Simulation summary

Compound  System  Functional  Remark  E_ads (negative for stable adsorption) [eV]
SO₂ adsorbed on OH-terminated amorphous SiO₂ (4.1 OH nm⁻²)  undissociated, 0.69 molecules/nm²  RPBE-D3//r²SCAN+rVV10  the same calculation in r2SCAN+rVV10 missed its lab check; one small patch, and a learned potential made the glass; the surface is metastable, as it has a lower form; at best metastable, as a reacted form is lower in r2SCAN+rVV10  -0.58